When AgGaSiS₄ (No. 82) is calculated with r²SCAN, the vibrational Helmholtz free energy at 50 K is 44 meV atom⁻¹, the vibrational Helmholtz free energy at 100 K is 41 meV atom⁻¹, the vibrational Helmholtz free energy at 200 K is 24 meV atom⁻¹, the vibrational Helmholtz free energy at 298 K is -2 meV atom⁻¹, the vibrational Helmholtz free energy at 600 K is -121 meV atom⁻¹ and the vibrational Helmholtz free energy at 1000 K is -337 meV atom⁻¹.
We ran r²SCAN on MgSiAsP (No. 24) and found that its vibrational Helmholtz free energy at 50 K is 48 meV atom⁻¹, its vibrational Helmholtz free energy at 100 K is 46 meV atom⁻¹, its vibrational Helmholtz free energy at 200 K is 34 meV atom⁻¹, its vibrational Helmholtz free energy at 298 K is 12 meV atom⁻¹, its vibrational Helmholtz free energy at 600 K is -94 meV atom⁻¹ and its vibrational Helmholtz free energy at 1000 K is -291 meV atom⁻¹.
When Y2Ni2O7 (Fd-3m) is calculated with r2SCAN+U, the vibrational Helmholtz free energy at 50 K is 72 meV atom⁻¹, the vibrational Helmholtz free energy at 100 K is 72 meV atom⁻¹, the vibrational Helmholtz free energy at 200 K is 65 meV atom⁻¹, the vibrational Helmholtz free energy at 298 K is 52 meV atom⁻¹, the vibrational Helmholtz free energy at 600 K is -24 meV atom⁻¹ and the vibrational Helmholtz free energy at 1000 K is -179 meV atom⁻¹.
We ran r2SCAN+U on Ba₂Fe₂Ti₄O₁₃ (No. 12) and found that its vibrational Helmholtz free energy at 50 K is 65 meV atom⁻¹, its vibrational Helmholtz free energy at 100 K is 64 meV atom⁻¹, its vibrational Helmholtz free energy at 200 K is 55 meV atom⁻¹, its vibrational Helmholtz free energy at 298 K is 38 meV atom⁻¹, its vibrational Helmholtz free energy at 600 K is -48 meV atom⁻¹ and its vibrational Helmholtz free energy at 1000 K is -219 meV atom⁻¹.
We ran r²SCAN on Cs₃(HSeO₄)(SeO₄) (No. 11) and found that its vibrational Helmholtz free energy at 50 K is 74 meV atom⁻¹, its vibrational Helmholtz free energy at 100 K is 70 meV atom⁻¹, its vibrational Helmholtz free energy at 200 K is 51 meV atom⁻¹, its vibrational Helmholtz free energy at 298 K is 25 meV atom⁻¹, its vibrational Helmholtz free energy at 600 K is -91 meV atom⁻¹ and its vibrational Helmholtz free energy at 1000 K is -297 meV atom⁻¹.
We ran r²SCAN on Nb (No. 229) and found that its vibrational Helmholtz free energy at 50 K is 26 meV atom⁻¹, its vibrational Helmholtz free energy at 100 K is 21 meV atom⁻¹, its vibrational Helmholtz free energy at 200 K is -1 meV atom⁻¹, its vibrational Helmholtz free energy at 298 K is -34 meV atom⁻¹, its vibrational Helmholtz free energy at 600 K is -179 meV atom⁻¹ and its vibrational Helmholtz free energy at 1000 K is -431 meV atom⁻¹.
When C₇H₇KO₆S (No. 2) is calculated with r2SCAN+rVV10, the vibrational Helmholtz free energy at 50 K is 181 meV atom⁻¹, the vibrational Helmholtz free energy at 100 K is 180 meV atom⁻¹, the vibrational Helmholtz free energy at 200 K is 173 meV atom⁻¹, the vibrational Helmholtz free energy at 298 K is 161 meV atom⁻¹, the vibrational Helmholtz free energy at 600 K is 105 meV atom⁻¹ and the vibrational Helmholtz free energy at 1000 K is -10 meV atom⁻¹.
When Ga₂TeSe₂ (No. 9) is calculated with r2SCAN+rVV10, the vibrational Helmholtz free energy at 50 K is 26 meV atom⁻¹, the vibrational Helmholtz free energy at 100 K is 21 meV atom⁻¹, the vibrational Helmholtz free energy at 200 K is -3 meV atom⁻¹, the vibrational Helmholtz free energy at 298 K is -38 meV atom⁻¹, the vibrational Helmholtz free energy at 600 K is -188 meV atom⁻¹ and the vibrational Helmholtz free energy at 1000 K is -446 meV atom⁻¹.
When Sr₅Bi₃ (No. 193) is calculated with r2SCAN+rVV10, the vibrational Helmholtz free energy at 50 K is 14 meV atom⁻¹, the vibrational Helmholtz free energy at 100 K is 5 meV atom⁻¹, the vibrational Helmholtz free energy at 200 K is -29 meV atom⁻¹, the vibrational Helmholtz free energy at 298 K is -75 meV atom⁻¹, the vibrational Helmholtz free energy at 600 K is -261 meV atom⁻¹ and the vibrational Helmholtz free energy at 1000 K is -567 meV atom⁻¹.
When CaMg₂Rh (No. 62) is calculated with r²SCAN, the vibrational Helmholtz free energy at 50 K is 32 meV atom⁻¹, the vibrational Helmholtz free energy at 100 K is 28 meV atom⁻¹, the vibrational Helmholtz free energy at 200 K is 10 meV atom⁻¹, the vibrational Helmholtz free energy at 298 K is -19 meV atom⁻¹, the vibrational Helmholtz free energy at 600 K is -151 meV atom⁻¹ and the vibrational Helmholtz free energy at 1000 K is -385 meV atom⁻¹.
We ran r2SCAN+rVV10 on C₈H₈K₂O₈Zn (No. 15) and found that its vibrational Helmholtz free energy at 50 K is 171 meV atom⁻¹, its vibrational Helmholtz free energy at 100 K is 169 meV atom⁻¹, its vibrational Helmholtz free energy at 200 K is 161 meV atom⁻¹, its vibrational Helmholtz free energy at 298 K is 148 meV atom⁻¹, its vibrational Helmholtz free energy at 600 K is 85 meV atom⁻¹ and its vibrational Helmholtz free energy at 1000 K is -40 meV atom⁻¹.
When Fe₃Al₂Si₃O₁₂ (No. 9) is calculated with r2SCAN+U, the vibrational Helmholtz free energy at 50 K is 86 meV atom⁻¹, the vibrational Helmholtz free energy at 100 K is 86 meV atom⁻¹, the vibrational Helmholtz free energy at 200 K is 79 meV atom⁻¹, the vibrational Helmholtz free energy at 298 K is 67 meV atom⁻¹, the vibrational Helmholtz free energy at 600 K is -2 meV atom⁻¹ and the vibrational Helmholtz free energy at 1000 K is -147 meV atom⁻¹.
We ran r²SCAN on Na₄P₂S₆ (No. 12) and found that its vibrational Helmholtz free energy at 50 K is 43 meV atom⁻¹, its vibrational Helmholtz free energy at 100 K is 40 meV atom⁻¹, its vibrational Helmholtz free energy at 200 K is 24 meV atom⁻¹, its vibrational Helmholtz free energy at 298 K is -2 meV atom⁻¹, its vibrational Helmholtz free energy at 600 K is -121 meV atom⁻¹ and its vibrational Helmholtz free energy at 1000 K is -337 meV atom⁻¹.
We ran r²SCAN on Ag₂SiS₃ (No. 36) and found that its vibrational Helmholtz free energy at 50 K is 38 meV atom⁻¹, its vibrational Helmholtz free energy at 100 K is 31 meV atom⁻¹, its vibrational Helmholtz free energy at 200 K is 9 meV atom⁻¹, its vibrational Helmholtz free energy at 298 K is -23 meV atom⁻¹, its vibrational Helmholtz free energy at 600 K is -163 meV atom⁻¹ and its vibrational Helmholtz free energy at 1000 K is -407 meV atom⁻¹.
When alpha-P₃N₅ (No. 15) is calculated with r²SCAN, the vibrational Helmholtz free energy at 50 K is 119 meV atom⁻¹, the vibrational Helmholtz free energy at 100 K is 118 meV atom⁻¹, the vibrational Helmholtz free energy at 200 K is 114 meV atom⁻¹, the vibrational Helmholtz free energy at 298 K is 105 meV atom⁻¹, the vibrational Helmholtz free energy at 600 K is 51 meV atom⁻¹ and the vibrational Helmholtz free energy at 1000 K is -69 meV atom⁻¹.
We ran r²SCAN on Tb3InN (Pm-3m) and found that its vibrational Helmholtz free energy at 50 K is 30 meV atom⁻¹, its vibrational Helmholtz free energy at 100 K is 25 meV atom⁻¹, its vibrational Helmholtz free energy at 200 K is 2 meV atom⁻¹, its vibrational Helmholtz free energy at 298 K is -31 meV atom⁻¹, its vibrational Helmholtz free energy at 600 K is -176 meV atom⁻¹ and its vibrational Helmholtz free energy at 1000 K is -427 meV atom⁻¹.
We ran r2SCAN+rVV10 on CdPo (No. 216) and found that its vibrational Helmholtz free energy at 50 K is 12 meV atom⁻¹, its vibrational Helmholtz free energy at 100 K is 1 meV atom⁻¹, its vibrational Helmholtz free energy at 200 K is -36 meV atom⁻¹, its vibrational Helmholtz free energy at 298 K is -86 meV atom⁻¹, its vibrational Helmholtz free energy at 600 K is -282 meV atom⁻¹ and its vibrational Helmholtz free energy at 1000 K is -603 meV atom⁻¹.
We ran r2SCAN+U on Ca2CoF6 (P21/c) and found that its vibrational Helmholtz free energy at 50 K is 47 meV atom⁻¹, its vibrational Helmholtz free energy at 100 K is 45 meV atom⁻¹, its vibrational Helmholtz free energy at 200 K is 34 meV atom⁻¹, its vibrational Helmholtz free energy at 298 K is 13 meV atom⁻¹, its vibrational Helmholtz free energy at 600 K is -91 meV atom⁻¹ and its vibrational Helmholtz free energy at 1000 K is -288 meV atom⁻¹.
When ScNi₅ (No. 191) is calculated with r²SCAN, the vibrational Helmholtz free energy at 50 K is 37 meV atom⁻¹, the vibrational Helmholtz free energy at 100 K is 34 meV atom⁻¹, the vibrational Helmholtz free energy at 200 K is 19 meV atom⁻¹, the vibrational Helmholtz free energy at 298 K is -7 meV atom⁻¹, the vibrational Helmholtz free energy at 600 K is -128 meV atom⁻¹ and the vibrational Helmholtz free energy at 1000 K is -347 meV atom⁻¹.
When double perovskite Sr₂CeIrO₆ is calculated with r²SCAN, the vibrational Helmholtz free energy at 50 K is 52 meV atom⁻¹, the vibrational Helmholtz free energy at 100 K is 50 meV atom⁻¹, the vibrational Helmholtz free energy at 200 K is 37 meV atom⁻¹, the vibrational Helmholtz free energy at 298 K is 16 meV atom⁻¹, the vibrational Helmholtz free energy at 600 K is -88 meV atom⁻¹ and the vibrational Helmholtz free energy at 1000 K is -282 meV atom⁻¹.
When AlB2-type VB2 (P6/mmm) is calculated with r²SCAN, the vibrational Helmholtz free energy at 50 K is 101 meV atom⁻¹, the vibrational Helmholtz free energy at 100 K is 101 meV atom⁻¹, the vibrational Helmholtz free energy at 200 K is 97 meV atom⁻¹, the vibrational Helmholtz free energy at 298 K is 90 meV atom⁻¹, the vibrational Helmholtz free energy at 600 K is 36 meV atom⁻¹ and the vibrational Helmholtz free energy at 1000 K is -85 meV atom⁻¹.
We ran r²SCAN on DyVO4 (I41/amd) and found that its vibrational Helmholtz free energy at 50 K is 72 meV atom⁻¹, its vibrational Helmholtz free energy at 100 K is 70 meV atom⁻¹, its vibrational Helmholtz free energy at 200 K is 60 meV atom⁻¹, its vibrational Helmholtz free energy at 298 K is 43 meV atom⁻¹, its vibrational Helmholtz free energy at 600 K is -44 meV atom⁻¹ and its vibrational Helmholtz free energy at 1000 K is -215 meV atom⁻¹.
We ran r²SCAN on MgAuGa (No. 189) and found that its vibrational Helmholtz free energy at 50 K is 25 meV atom⁻¹, its vibrational Helmholtz free energy at 100 K is 19 meV atom⁻¹, its vibrational Helmholtz free energy at 200 K is -5 meV atom⁻¹, its vibrational Helmholtz free energy at 298 K is -40 meV atom⁻¹, its vibrational Helmholtz free energy at 600 K is -191 meV atom⁻¹ and its vibrational Helmholtz free energy at 1000 K is -452 meV atom⁻¹.
We ran r2SCAN+rVV10 on Ba₂SnS₄ (No. 14) and found that its vibrational Helmholtz free energy at 50 K is 29 meV atom⁻¹, its vibrational Helmholtz free energy at 100 K is 24 meV atom⁻¹, its vibrational Helmholtz free energy at 200 K is 1 meV atom⁻¹, its vibrational Helmholtz free energy at 298 K is -32 meV atom⁻¹, its vibrational Helmholtz free energy at 600 K is -178 meV atom⁻¹ and its vibrational Helmholtz free energy at 1000 K is -430 meV atom⁻¹.